{"compound": "Mg3N2", "space_group": "P63/mmc", "system": "C substituting for N (5-fold site), 1 in 28", "method": "HSE06", "remark": "doubtful: it includes the strain energy of another functional's geometry", "substitution energy [eV]": 4.63}
{"compound": "MgSrSi", "space_group": "Pnma, no. 62", "method": "HSE06", "calculated smallest direct gap [eV]": 0.431}
{"compound": "lithium oxide", "space_group": "P4_2/mnm, no. 136", "system": "(001) surface, 18.4 Å thick layer", "method": "r2SCAN+D4", "calculated smallest direct gap [eV]": 3.813}
{"compound": "LuY3Si4", "space_group": "Cm, no. 8", "method": "mBEEF", "formation energy [eV/atom]": -0.80}